Simulation summary

r²SCAN predicts that cubic FeNb6Ru (Pm-3) has a length of lattice vector a of 5.098 Å, a density ρ of 8.954 g/cm3, a mean nearest-neighbour (NN) spacing of 2.611 Å and a mean separation ⟨d⟩ between ruthenium and its 12 closest neighbors of 2.854 Å.
r²SCAN gives orthorhombic AgClCs2 (Cmcm) a length of lattice vector a of 5.110 Å, a unit cell dimension b of 28.18 Å and a unit cell dimension c of 4.957 Å.